Within hybrid DFT (HSE06), O on As's site next to Se on As's site in zinc-blende GaAs (F-43m) (charge +1, spin 1/2, about Cs symmetry, nucleus: As with 4 Ga at 2.44 to 2.46 Å, 2.46 Å from the atom with the most spin, mean of 2 alike) (remark: this charge is never the stable one; the isotropic part lacks core polarization; in a test radical the isotropic part was over 25% off the all-electron value) is found to have a Fermi contact hyperfine constant of ⁷⁵As of 113 MHz and a b(⁷⁵As) (anisotropic hf term, A∥ = a + 2b) of 27.9 MHz.